r2SCAN+rVV10 predicts that GeSb4Se7 (P-3m1) (remark: doubtful: the gap is so narrow that the bands may be inverted) has a me* of 0.14 m0.
GGA-PBEsol gives La2Rh4PdBi3 (P-4m2) (remark: without LO-TO splitting) a highest phonon wavenumber at q = 0 (without LO–TO splitting) of 214 cm⁻¹.
GGA-PBEsol gives CaV2O4 (Cmcm) (remark: not the ground state; doubtful: the cells may be in different spin or electronic states, so their differences needn't come from the stated change) a bulk modulus B of 215 GPa.
GGA-PBEsol predicts that BaPbHgO2I2 (Cm) has a heat of formation of -1.41 eV atom⁻¹.
GGA-PBEsol predicts that HgZnSeTe (C2) (P1 chemical order, 50% hetero-pairs) has a relative energy E_rel (reference: Cc ordering) of 15.67 meV atom⁻¹.
GGA-PBEsol predicts that ScCu2Zn (Fm-3m) has a second-order elastic constant C44 of 49.04 GPa, a νH of 0.364, a longitudinal sound velocity vl (polycrystalline) of 4.769 km/s, a transverse sound velocity vt of the polycrystalline aggregate of 2.204 km/s and a Debye temperature from elastic constants of 305.4 K.
GGA-PBEsol predicts that B-tantala (+2% (100) biaxial strain, out-of-plane dimension fixed) (remark: doubtful) has a mh* (harmonic average over directions) of 4.101 m0.
PBE0@PBE predicts that KLaHf2O6 (Amm2) (initial space group Amm2) has a theoretical band gap of 6.12 eV.
HSE06 predicts that AgSnSb (P3m1) (-0.5% biaxial strain in the (0001) plane) has a theoretical band gap of 0.00 eV.
HSE06 gives BaMgS2 (Pmmn) a theoretical direct gap Eg,dir of 3.253 eV.
r²SCAN gives CaSn2S3 (P-3m1) a me* of 0.24 m0.
MACE-MPA-0 (machine-learned potential) gives Y2Bi4O9 (C2/m) (remark: without LO-TO splitting) a highest phonon wavenumber at q = 0 (without LO–TO splitting) of 566 cm⁻¹.
HSE06 gives Ta2NbW5 (Fmm2) a DOS near EF (about ±0.4 eV) of 0.472 states/eV per atom.
GGA-PBEsol gives Y4SeTe5 (C2/m) a ρ of 5.547 g/cm3, an average nearest-neighbor distance of 2.967 angstrom, an a of 18.48 angstrom, a b lattice parameter of 4.211 angstrom, a lattice parameter c of 8.501 angstrom and a β angle of the conventional unit cell of 103.8 deg.
GGA-PBEsol predicts that SrLi2Ni (Cmcm) (with the lattice vectors of SrLi2Pd) has a bulk modulus B of 22 GPa.
r²SCAN predicts that PtCu3 (Pm-3m) (-1.5% uniaxial strain along [110]) has a ρ of 12.86 g/cm3, an average nearest-neighbor distance of 2.566 angstrom, a smallest first-neighbour distance of copper of 2.566 angstrom, a maximum distance from Cu to its first-shell neighbors of 2.610 angstrom and an average strain perpendicular to the loading direction of 0.526 %.